MgMnAl in Imma was studied in r2SCAN meta-GGA, where its theoretical density equals 3.43 g/cc, its E_compound − E_competing phases equals 98 meV atom⁻¹, its cohesive energy of the solid equals 2.96 eV per atom and its density of states at the Fermi level equals 0.58 per eV per atom.
Ti2O(PO4)2·2H2O in P-1 was studied in r2SCAN meta-GGA, where its theoretical density equals 2.67 g/cc, its E_compound − E_competing phases equals 0 meV atom⁻¹ and its cohesive energy of the solid equals 5.28 eV per atom.
Tl2HgGeTe4 in I-42m was studied in r²SCAN+rVV10, where its theoretical density equals 7.84 g/cc, its E_compound − E_competing phases equals -15 meV atom⁻¹ and its cohesive energy of the solid equals 2.68 eV per atom.
ThNi2In2 in P21/m was studied in r2SCAN meta-GGA, where its theoretical density equals 9.64 g/cc, its cohesive energy of the solid equals 4.39 eV per atom and its density of states at the Fermi level equals 0.543 per eV per atom.
Within r²SCAN+rVV10, BaHo2Te4 in Pnma is found to have a theoretical density of 6.66 g/cc and an E_compound − E_competing phases of -41 meV atom⁻¹.
Within r2SCAN meta-GGA, CrVS3 in R-3 is found to have a theoretical density of 3.82 g/cc, an E_compound − E_competing phases of 40 meV atom⁻¹ and a cohesive energy of the solid of 4.50 eV per atom.
Ca2ScTaO6 in P2_1/c was studied in r2SCAN meta-GGA, where its theoretical density equals 5.48 g/cc, its E_compound − E_competing phases equals -31 meV atom⁻¹ and its cohesive energy of the solid equals 6.82 eV per atom.
Within r2SCAN meta-GGA, Th4Ge3Se in I4/mmm is found to have a theoretical density of 9.12 g/cc, an E_compound − E_competing phases of -1 meV atom⁻¹, a cohesive energy of the solid of 5.93 eV per atom and a density of states at the Fermi level of 0.41 per eV per atom.
Within r²SCAN+rVV10, Ag3SbO4 in P4122 is found to have a theoretical density of 7.72 g/cc, an E_compound − E_competing phases of 5 meV atom⁻¹ and a cohesive energy of the solid of 3.77 eV per atom.
Within r²SCAN+U, Cu4Mo5O17 in P-1 is found to have a theoretical density of 5.26 g/cc and an E_compound − E_competing phases of 16 meV atom⁻¹.
Ag2MgSiTe4 in I-4 was studied in r²SCAN+rVV10, where its theoretical density equals 5.26 g/cc, its E_compound − E_competing phases equals 18 meV atom⁻¹ and its cohesive energy of the solid equals 3.18 eV per atom.
MgPd2Sn2 in P-3m1 was studied in r2SCAN meta-GGA, where its theoretical density equals 8.00 g/cc, its E_compound − E_competing phases equals 10 meV atom⁻¹, its cohesive energy of the solid equals 3.81 eV per atom and its density of states at the Fermi level equals 0.18 per eV per atom.
Within r2SCAN meta-GGA, spinel MgCr2O4 is found to have a theoretical density of 4.42 g/cc, an E_compound − E_competing phases of -48 meV atom⁻¹ and a cohesive energy of the solid of 5.50 eV per atom. Experiment gives MgCr2O4 (Fd-3m) a density of 4.414 g/cm³ (magnesiochromite).
Within r2SCAN meta-GGA, Zn2ZrO4 in P4_322 is found to have a theoretical density of 5.74 g/cc, an E_compound − E_competing phases of 92 meV atom⁻¹ and a cohesive energy of the solid of 5.30 eV per atom.
Y3Cu2 in Cmmm was studied in r2SCAN meta-GGA, where its theoretical density equals 5.41 g/cc, its E_compound − E_competing phases equals 36 meV atom⁻¹, its cohesive energy of the solid equals 4.19 eV per atom and its density of states at the Fermi level equals 0.82 per eV per atom.
Within r2SCAN meta-GGA, LaSnF7 in P21/c is found to have a theoretical density of 4.39 g/cc, an E_compound − E_competing phases of -57 meV atom⁻¹ and a cohesive energy of the solid of 5.00 eV per atom.
HfMoSb4 in Cm was studied in r²SCAN+rVV10, where its theoretical density equals 9.24 g/cc, its E_compound − E_competing phases equals -5 meV atom⁻¹, its cohesive energy of the solid equals 4.24 eV per atom and its density of states at the Fermi level equals 0.08 per eV per atom.
Within r²SCAN+rVV10, MnGe2Se4 in Pnma is found to have a theoretical density of 4.94 g/cc, an E_compound − E_competing phases of 38 meV atom⁻¹ and a cohesive energy of the solid of 3.62 eV per atom.
Gd2Cu(SO4)2(TeO3)2 in P-1 was studied in r²SCAN+U, where its theoretical density equals 5.34 g/cc and its E_compound − E_competing phases equals -20 meV atom⁻¹.
Within GGA-PBEsol, MgGa in I41/a is found to have a theoretical density of 4.12 g/cc, an E_compound − E_competing phases of -20 meV atom⁻¹ and a density of states at the Fermi level of 0.34 per eV per atom.
MnFe3O5 in Cmcm was studied in r²SCAN+U, where its theoretical density equals 5.45 g/cc and its E_compound − E_competing phases equals 52 meV atom⁻¹.
Within r2SCAN meta-GGA, NbMo5 in Cmmm is found to have a theoretical density of 9.92 g/cc, an E_compound − E_competing phases of 0 meV atom⁻¹, a cohesive energy of the solid of 5.83 eV per atom and a density of states at the Fermi level of 0.49 per eV per atom.
Within r2SCAN meta-GGA, Ra3Ga2O5F2 in I4/mmm is found to have a theoretical density of 8.28 g/cc, an E_compound − E_competing phases of 99 meV atom⁻¹ and a cohesive energy of the solid of 4.95 eV per atom.
Within r²SCAN+rVV10, Y2Ru3Ge5 in Ibam is found to have a theoretical density of 8.07 g/cc, an E_compound − E_competing phases of -40 meV atom⁻¹, a cohesive energy of the solid of 5.60 eV per atom and a density of states at the Fermi level of 0.14 per eV per atom.